First-principles data

Calculations on FeAl6 in Cmcm (r2SCAN structure, axes b < a < c) with LAK + Boltzmann transport with a constant mean free path (remark: not checked against measurements) yield a three-axis-averaged transverse orbital Δρ/ρ(0) at Bℓ = 100 T nm (ℓ the mean free path) of 3.0 %, a three-axis-averaged transverse orbital Δρ/ρ(0) at Bℓ = 1000 T nm (ℓ the mean free path) of 79 %, a longitudinal Lorentz-force magnetoresistance Δρ/ρ0 (three-axis mean, B × mean free path = 100 T nm) of 1.7 % and a longitudinal Lorentz-force magnetoresistance Δρ/ρ0 (three-axis mean, B × mean free path = 1000 T nm) of 22 %.
Calculations on ZrHg3 in Pm-3m (r2SCAN structure) with PBEsol + Boltzmann transport with a constant mean free path (remark: not checked against measurements; the lattice has imaginary phonons at 295 K in one or more functionals) yield a three-axis-averaged transverse orbital Δρ/ρ(0) at Bℓ = 100 T nm (ℓ the mean free path) of 2.3 %, a three-axis-averaged transverse orbital Δρ/ρ(0) at Bℓ = 1000 T nm (ℓ the mean free path) of 43 %, a longitudinal Lorentz-force magnetoresistance Δρ/ρ0 (three-axis mean, B × mean free path = 100 T nm) of 0.50 % and a longitudinal Lorentz-force magnetoresistance Δρ/ρ0 (three-axis mean, B × mean free path = 1000 T nm) of 8.7 %.
Calculations on C40 TaSi2 in P6222 (r2SCAN structure) with LAK + Boltzmann transport with a constant mean free path (remark: not checked against measurements) yield a three-axis-averaged transverse orbital Δρ/ρ(0) at Bℓ = 100 T nm (ℓ the mean free path) of 0.69 %, a three-axis-averaged transverse orbital Δρ/ρ(0) at Bℓ = 1000 T nm (ℓ the mean free path) of 26 %, a longitudinal Lorentz-force magnetoresistance Δρ/ρ0 (three-axis mean, B × mean free path = 100 T nm) of 0.48 % and a longitudinal Lorentz-force magnetoresistance Δρ/ρ0 (three-axis mean, B × mean free path = 1000 T nm) of 17 %.
With LAK + Boltzmann transport with a constant mean free path, we obtain for La4B2CI5 in C2/m (r2SCAN structure, axes b < c < a) (remark: not checked against measurements; without dispersion, so weakly bound layers or chains may lie too far apart) a three-axis-averaged transverse orbital Δρ/ρ(0) at Bℓ = 100 T nm (ℓ the mean free path) of 1.5 %, a three-axis-averaged transverse orbital Δρ/ρ(0) at Bℓ = 1000 T nm (ℓ the mean free path) of 140 %, a longitudinal Lorentz-force magnetoresistance Δρ/ρ0 (three-axis mean, B × mean free path = 100 T nm) of 0.93 % and a longitudinal Lorentz-force magnetoresistance Δρ/ρ0 (three-axis mean, B × mean free path = 1000 T nm) of 40 %.
With r2SCAN + Boltzmann transport with a constant mean free path, we obtain for Li2AuBi in F-43m (r2SCAN structure) (remark: not checked against measurements; the lattice has imaginary phonons at 295 K in one or more functionals) a three-axis-averaged transverse orbital Δρ/ρ(0) at Bℓ = 100 T nm (ℓ the mean free path) of 3.7 %, a three-axis-averaged transverse orbital Δρ/ρ(0) at Bℓ = 1000 T nm (ℓ the mean free path) of 110 %, a longitudinal Lorentz-force magnetoresistance Δρ/ρ0 (three-axis mean, B × mean free path = 100 T nm) of 4.0 % and a longitudinal Lorentz-force magnetoresistance Δρ/ρ0 (three-axis mean, B × mean free path = 1000 T nm) of 82 %.
Calculations on Ti3AuH3 in Pm-3n (r2SCAN structure) with r2SCAN + SOC + Boltzmann transport with a constant mean free path (remark: not checked against measurements) yield a three-axis-averaged transverse orbital Δρ/ρ(0) at Bℓ = 100 T nm (ℓ the mean free path) of 1.3 %, a three-axis-averaged transverse orbital Δρ/ρ(0) at Bℓ = 1000 T nm (ℓ the mean free path) of 38 %, a longitudinal Lorentz-force magnetoresistance Δρ/ρ0 (three-axis mean, B × mean free path = 100 T nm) of 0.20 % and a longitudinal Lorentz-force magnetoresistance Δρ/ρ0 (three-axis mean, B × mean free path = 1000 T nm) of 2.4 %.
With HSE06 + Boltzmann transport with a constant mean free path, we obtain for L12 Pt3Ga in Pm-3m (r2SCAN structure) (remark: not checked against measurements; the lattice has imaginary phonons at 295 K in one or more functionals) a three-axis-averaged transverse orbital Δρ/ρ(0) at Bℓ = 100 T nm (ℓ the mean free path) of 0.71 %, a three-axis-averaged transverse orbital Δρ/ρ(0) at Bℓ = 1000 T nm (ℓ the mean free path) of 30 %, a longitudinal Lorentz-force magnetoresistance Δρ/ρ0 (three-axis mean, B × mean free path = 100 T nm) of 0.54 % and a longitudinal Lorentz-force magnetoresistance Δρ/ρ0 (three-axis mean, B × mean free path = 1000 T nm) of 25 %.
Calculations on Hf2Al in I4/mcm (r2SCAN structure) with r2SCAN + SOC + Boltzmann transport with a constant mean free path (remark: not checked against measurements) yield a three-axis-averaged transverse orbital Δρ/ρ(0) at Bℓ = 100 T nm (ℓ the mean free path) of 1.9 %, a three-axis-averaged transverse orbital Δρ/ρ(0) at Bℓ = 1000 T nm (ℓ the mean free path) of 42 %, a longitudinal Lorentz-force magnetoresistance Δρ/ρ0 (three-axis mean, B × mean free path = 100 T nm) of 0.91 % and a longitudinal Lorentz-force magnetoresistance Δρ/ρ0 (three-axis mean, B × mean free path = 1000 T nm) of 17 %.
With LAK + Boltzmann transport with a constant mean free path, we obtain for RhBi3 in Pnma (r2SCAN structure, axes b < a < c) (remark: not checked against measurements; without dispersion, so weakly bound layers or chains may lie too far apart) a three-axis-averaged transverse orbital Δρ/ρ(0) at Bℓ = 100 T nm (ℓ the mean free path) of 2.2 %, a three-axis-averaged transverse orbital Δρ/ρ(0) at Bℓ = 1000 T nm (ℓ the mean free path) of 57 %, a longitudinal Lorentz-force magnetoresistance Δρ/ρ0 (three-axis mean, B × mean free path = 100 T nm) of 0.94 % and a longitudinal Lorentz-force magnetoresistance Δρ/ρ0 (three-axis mean, B × mean free path = 1000 T nm) of 22 %.
With LAK + Boltzmann transport with a constant mean free path, we obtain for LaOs4B4 in P4_2/n (r2SCAN structure) (remark: not checked against measurements) a three-axis-averaged transverse orbital Δρ/ρ(0) at Bℓ = 100 T nm (ℓ the mean free path) of 2.6 %, a three-axis-averaged transverse orbital Δρ/ρ(0) at Bℓ = 1000 T nm (ℓ the mean free path) of 57 %, a longitudinal Lorentz-force magnetoresistance Δρ/ρ0 (three-axis mean, B × mean free path = 100 T nm) of 1.3 % and a longitudinal Lorentz-force magnetoresistance Δρ/ρ0 (three-axis mean, B × mean free path = 1000 T nm) of 24 %.
With HSE06 + Boltzmann transport with a constant mean free path, we obtain for Mo2IrB2 in Pnnm (r2SCAN structure, axes c < a < b) (remark: not checked against measurements) a three-axis-averaged transverse orbital Δρ/ρ(0) at Bℓ = 100 T nm (ℓ the mean free path) of 2.5 %, a three-axis-averaged transverse orbital Δρ/ρ(0) at Bℓ = 1000 T nm (ℓ the mean free path) of 50 %, a longitudinal Lorentz-force magnetoresistance Δρ/ρ0 (three-axis mean, B × mean free path = 100 T nm) of 1.0 % and a longitudinal Lorentz-force magnetoresistance Δρ/ρ0 (three-axis mean, B × mean free path = 1000 T nm) of 16 %.
Calculations on distrontium nitride in R-3m (r2SCAN structure) with r2SCAN + SOC + Boltzmann transport with a constant mean free path (remark: not checked against measurements; without dispersion, so weakly bound layers or chains may lie too far apart) yield a three-axis-averaged transverse orbital Δρ/ρ(0) at Bℓ = 100 T nm (ℓ the mean free path) of 0.20 %, a three-axis-averaged transverse orbital Δρ/ρ(0) at Bℓ = 1000 T nm (ℓ the mean free path) of 15 %, a longitudinal Lorentz-force magnetoresistance Δρ/ρ0 (three-axis mean, B × mean free path = 100 T nm) of 0.16 % and a longitudinal Lorentz-force magnetoresistance Δρ/ρ0 (three-axis mean, B × mean free path = 1000 T nm) of 14 %.
With HSE06 + Boltzmann transport with a constant mean free path, we obtain for CaRh2P2 in I4/mmm (r2SCAN structure) (remark: not checked against measurements) a three-axis-averaged transverse orbital Δρ/ρ(0) at Bℓ = 100 T nm (ℓ the mean free path) of 1.6 %, a three-axis-averaged transverse orbital Δρ/ρ(0) at Bℓ = 1000 T nm (ℓ the mean free path) of 61 %, a longitudinal Lorentz-force magnetoresistance Δρ/ρ0 (three-axis mean, B × mean free path = 100 T nm) of 0.44 % and a longitudinal Lorentz-force magnetoresistance Δρ/ρ0 (three-axis mean, B × mean free path = 1000 T nm) of 9.5 %.
With LAK + Boltzmann transport with a constant mean free path, we obtain for Pd5Cu5B2 in F-43m (r2SCAN structure) (remark: not checked against measurements) a three-axis-averaged transverse orbital Δρ/ρ(0) at Bℓ = 100 T nm (ℓ the mean free path) of 4.9 %, a three-axis-averaged transverse orbital Δρ/ρ(0) at Bℓ = 1000 T nm (ℓ the mean free path) of 78 %, a longitudinal Lorentz-force magnetoresistance Δρ/ρ0 (three-axis mean, B × mean free path = 100 T nm) of 1.1 % and a longitudinal Lorentz-force magnetoresistance Δρ/ρ0 (three-axis mean, B × mean free path = 1000 T nm) of 12 %.
With HSE06 + Boltzmann transport with a constant mean free path, we obtain for LiIrSn4 in I4/mcm (r2SCAN structure) (remark: not checked against measurements) a three-axis-averaged transverse orbital Δρ/ρ(0) at Bℓ = 100 T nm (ℓ the mean free path) of 5.9 %, a three-axis-averaged transverse orbital Δρ/ρ(0) at Bℓ = 1000 T nm (ℓ the mean free path) of 180 %, a longitudinal Lorentz-force magnetoresistance Δρ/ρ0 (three-axis mean, B × mean free path = 100 T nm) of 2.8 % and a longitudinal Lorentz-force magnetoresistance Δρ/ρ0 (three-axis mean, B × mean free path = 1000 T nm) of 33 %.
Calculations on Hf5Sn3 in P6_3/mcm (r2SCAN structure) with HSE06 + Boltzmann transport with a constant mean free path (remark: not checked against measurements) yield a three-axis-averaged transverse orbital Δρ/ρ(0) at Bℓ = 100 T nm (ℓ the mean free path) of 2.1 %, a three-axis-averaged transverse orbital Δρ/ρ(0) at Bℓ = 1000 T nm (ℓ the mean free path) of 44 %, a longitudinal Lorentz-force magnetoresistance Δρ/ρ0 (three-axis mean, B × mean free path = 100 T nm) of 0.81 % and a longitudinal Lorentz-force magnetoresistance Δρ/ρ0 (three-axis mean, B × mean free path = 1000 T nm) of 14 %.
Calculations on TaNi2Te3 in P2_1/m (r2SCAN structure, axes b < a < c) with PBEsol + Boltzmann transport with a constant mean free path (remark: not checked against measurements; without dispersion, so weakly bound layers or chains may lie too far apart) yield a three-axis-averaged transverse orbital Δρ/ρ(0) at Bℓ = 100 T nm (ℓ the mean free path) of 3.2 %, a three-axis-averaged transverse orbital Δρ/ρ(0) at Bℓ = 1000 T nm (ℓ the mean free path) of 85 %, a longitudinal Lorentz-force magnetoresistance Δρ/ρ0 (three-axis mean, B × mean free path = 100 T nm) of 1.9 % and a longitudinal Lorentz-force magnetoresistance Δρ/ρ0 (three-axis mean, B × mean free path = 1000 T nm) of 41 %.
Calculations on LaZn2 in Imma (r2SCAN structure, axes a < c < b) with HSE06 + Boltzmann transport with a constant mean free path (remark: not checked against measurements) yield a three-axis-averaged transverse orbital Δρ/ρ(0) at Bℓ = 100 T nm (ℓ the mean free path) of 2.4 %, a three-axis-averaged transverse orbital Δρ/ρ(0) at Bℓ = 1000 T nm (ℓ the mean free path) of 54 %, a longitudinal Lorentz-force magnetoresistance Δρ/ρ0 (three-axis mean, B × mean free path = 100 T nm) of 1.3 % and a longitudinal Lorentz-force magnetoresistance Δρ/ρ0 (three-axis mean, B × mean free path = 1000 T nm) of 27 %.
With HSE06 + Boltzmann transport with a constant mean free path, we obtain for CsCl-type osmium monosilicide (r2SCAN structure) (remark: not checked against measurements) a three-axis-averaged transverse orbital Δρ/ρ(0) at Bℓ = 100 T nm (ℓ the mean free path) of 2.0 %, a three-axis-averaged transverse orbital Δρ/ρ(0) at Bℓ = 1000 T nm (ℓ the mean free path) of 39 %, a longitudinal Lorentz-force magnetoresistance Δρ/ρ0 (three-axis mean, B × mean free path = 100 T nm) of 0.94 % and a longitudinal Lorentz-force magnetoresistance Δρ/ρ0 (three-axis mean, B × mean free path = 1000 T nm) of 12 %.
With HSE06 + Boltzmann transport with a constant mean free path, we obtain for pyrite-type NiAs2 in Pa-3 (r2SCAN structure) (remark: not checked against measurements) a three-axis-averaged transverse orbital Δρ/ρ(0) at Bℓ = 100 T nm (ℓ the mean free path) of 2.7 %, a three-axis-averaged transverse orbital Δρ/ρ(0) at Bℓ = 1000 T nm (ℓ the mean free path) of 120 %, a longitudinal Lorentz-force magnetoresistance Δρ/ρ0 (three-axis mean, B × mean free path = 100 T nm) of 0.44 % and a longitudinal Lorentz-force magnetoresistance Δρ/ρ0 (three-axis mean, B × mean free path = 1000 T nm) of 5.3 %.
Calculations on La2H5 in I4_1/amd (r2SCAN structure) with LAK + Boltzmann transport with a constant mean free path (remark: not checked against measurements) yield a three-axis-averaged transverse orbital Δρ/ρ(0) at Bℓ = 100 T nm (ℓ the mean free path) of 1.1 %, a three-axis-averaged transverse orbital Δρ/ρ(0) at Bℓ = 1000 T nm (ℓ the mean free path) of 33 %, a longitudinal Lorentz-force magnetoresistance Δρ/ρ0 (three-axis mean, B × mean free path = 100 T nm) of 0.25 % and a longitudinal Lorentz-force magnetoresistance Δρ/ρ0 (three-axis mean, B × mean free path = 1000 T nm) of 7.2 %.
Calculations on LuPtGa in Pnma (r2SCAN structure, axes b < a < c) with LAK + Boltzmann transport with a constant mean free path (remark: not checked against measurements) yield a three-axis-averaged transverse orbital Δρ/ρ(0) at Bℓ = 100 T nm (ℓ the mean free path) of 2.4 %, a three-axis-averaged transverse orbital Δρ/ρ(0) at Bℓ = 1000 T nm (ℓ the mean free path) of 50 %, a longitudinal Lorentz-force magnetoresistance Δρ/ρ0 (three-axis mean, B × mean free path = 100 T nm) of 1.1 % and a longitudinal Lorentz-force magnetoresistance Δρ/ρ0 (three-axis mean, B × mean free path = 1000 T nm) of 18 %.
With HSE06 + Boltzmann transport with a constant mean free path, we obtain for Ta2CrB2 in P4/mbm (r2SCAN structure) (remark: not checked against measurements) a three-axis-averaged transverse orbital Δρ/ρ(0) at Bℓ = 100 T nm (ℓ the mean free path) of 1.8 %, a three-axis-averaged transverse orbital Δρ/ρ(0) at Bℓ = 1000 T nm (ℓ the mean free path) of 66 %, a longitudinal Lorentz-force magnetoresistance Δρ/ρ0 (three-axis mean, B × mean free path = 100 T nm) of 0.50 % and a longitudinal Lorentz-force magnetoresistance Δρ/ρ0 (three-axis mean, B × mean free path = 1000 T nm) of 9.7 %.
Calculations on HfBi2 in Pnnm (r2SCAN structure, axes c < a < b) with PBEsol + Boltzmann transport with a constant mean free path (remark: not checked against measurements; without dispersion, so weakly bound layers or chains may lie too far apart) yield a three-axis-averaged transverse orbital Δρ/ρ(0) at Bℓ = 100 T nm (ℓ the mean free path) of 5.4 %, a three-axis-averaged transverse orbital Δρ/ρ(0) at Bℓ = 1000 T nm (ℓ the mean free path) of 110 %, a longitudinal Lorentz-force magnetoresistance Δρ/ρ0 (three-axis mean, B × mean free path = 100 T nm) of 1.5 % and a longitudinal Lorentz-force magnetoresistance Δρ/ρ0 (three-axis mean, B × mean free path = 1000 T nm) of 13 %.
Calculations on B20 rhodium monogermanide (r2SCAN structure) with PBEsol + Boltzmann transport with a constant mean free path (remark: not checked against measurements) yield a three-axis-averaged transverse orbital Δρ/ρ(0) at Bℓ = 100 T nm (ℓ the mean free path) of 1.6 %, a three-axis-averaged transverse orbital Δρ/ρ(0) at Bℓ = 1000 T nm (ℓ the mean free path) of 100 %, a longitudinal Lorentz-force magnetoresistance Δρ/ρ0 (three-axis mean, B × mean free path = 100 T nm) of 0.35 % and a longitudinal Lorentz-force magnetoresistance Δρ/ρ0 (three-axis mean, B × mean free path = 1000 T nm) of 10 %.
Calculations on β-molybdenum monoboride (r2SCAN structure, axes c < a < b) with HSE06 + Boltzmann transport with a constant mean free path (remark: not checked against measurements) yield a three-axis-averaged transverse orbital Δρ/ρ(0) at Bℓ = 100 T nm (ℓ the mean free path) of 0.74 %, a three-axis-averaged transverse orbital Δρ/ρ(0) at Bℓ = 1000 T nm (ℓ the mean free path) of 24 %, a longitudinal Lorentz-force magnetoresistance Δρ/ρ0 (three-axis mean, B × mean free path = 100 T nm) of 0.47 % and a longitudinal Lorentz-force magnetoresistance Δρ/ρ0 (three-axis mean, B × mean free path = 1000 T nm) of 16 %.
Calculations on Pt2Si3 in P6_3/mmc (r2SCAN structure) with LAK + Boltzmann transport with a constant mean free path (remark: not checked against measurements) yield a three-axis-averaged transverse orbital Δρ/ρ(0) at Bℓ = 100 T nm (ℓ the mean free path) of 1.4 %, a three-axis-averaged transverse orbital Δρ/ρ(0) at Bℓ = 1000 T nm (ℓ the mean free path) of 32 %, a longitudinal Lorentz-force magnetoresistance Δρ/ρ0 (three-axis mean, B × mean free path = 100 T nm) of 0.39 % and a longitudinal Lorentz-force magnetoresistance Δρ/ρ0 (three-axis mean, B × mean free path = 1000 T nm) of 7.7 %.
With r2SCAN + Boltzmann transport with a constant mean free path, we obtain for A15 Mo3Os in Pm-3n (r2SCAN structure) (remark: not checked against measurements) a three-axis-averaged transverse orbital Δρ/ρ(0) at Bℓ = 100 T nm (ℓ the mean free path) of 3.7 %, a three-axis-averaged transverse orbital Δρ/ρ(0) at Bℓ = 1000 T nm (ℓ the mean free path) of 79 %, a longitudinal Lorentz-force magnetoresistance Δρ/ρ0 (three-axis mean, B × mean free path = 100 T nm) of 1.4 % and a longitudinal Lorentz-force magnetoresistance Δρ/ρ0 (three-axis mean, B × mean free path = 1000 T nm) of 20 %.
With r2SCAN + SOC + Boltzmann transport with a constant mean free path, we obtain for ZrPdSi in Pnma (r2SCAN structure, axes b < a < c) (remark: not checked against measurements; its Fermi surface is small, so slight doping could change this greatly) a three-axis-averaged transverse orbital Δρ/ρ(0) at Bℓ = 100 T nm (ℓ the mean free path) of 6.4 %, a three-axis-averaged transverse orbital Δρ/ρ(0) at Bℓ = 1000 T nm (ℓ the mean free path) of 160 %, a longitudinal Lorentz-force magnetoresistance Δρ/ρ0 (three-axis mean, B × mean free path = 100 T nm) of 0.80 % and a longitudinal Lorentz-force magnetoresistance Δρ/ρ0 (three-axis mean, B × mean free path = 1000 T nm) of 8.8 %.
With HSE06 + Boltzmann transport with a constant mean free path, we obtain for Ir3Si in I4/mcm (r2SCAN structure) (remark: not checked against measurements) a three-axis-averaged transverse orbital Δρ/ρ(0) at Bℓ = 100 T nm (ℓ the mean free path) of 1.3 %, a three-axis-averaged transverse orbital Δρ/ρ(0) at Bℓ = 1000 T nm (ℓ the mean free path) of 33 %, a longitudinal Lorentz-force magnetoresistance Δρ/ρ0 (three-axis mean, B × mean free path = 100 T nm) of 0.54 % and a longitudinal Lorentz-force magnetoresistance Δρ/ρ0 (three-axis mean, B × mean free path = 1000 T nm) of 15 %.
Calculations on Chevrel phase LiMo6S8 (r2SCAN structure) with LAK + Boltzmann transport with a constant mean free path (remark: not checked against measurements) yield a three-axis-averaged transverse orbital Δρ/ρ(0) at Bℓ = 100 T nm (ℓ the mean free path) of 2.4 %, a three-axis-averaged transverse orbital Δρ/ρ(0) at Bℓ = 1000 T nm (ℓ the mean free path) of 52 %, a longitudinal Lorentz-force magnetoresistance Δρ/ρ0 (three-axis mean, B × mean free path = 100 T nm) of 1.6 % and a longitudinal Lorentz-force magnetoresistance Δρ/ρ0 (three-axis mean, B × mean free path = 1000 T nm) of 30 %.
Calculations on lanthanum platinum borocarbide in I4/mmm (r2SCAN structure) with PBEsol + Boltzmann transport with a constant mean free path (remark: not checked against measurements) yield a three-axis-averaged transverse orbital Δρ/ρ(0) at Bℓ = 100 T nm (ℓ the mean free path) of 1.7 %, a three-axis-averaged transverse orbital Δρ/ρ(0) at Bℓ = 1000 T nm (ℓ the mean free path) of 34 %, a longitudinal Lorentz-force magnetoresistance Δρ/ρ0 (three-axis mean, B × mean free path = 100 T nm) of 0.74 % and a longitudinal Lorentz-force magnetoresistance Δρ/ρ0 (three-axis mean, B × mean free path = 1000 T nm) of 19 %.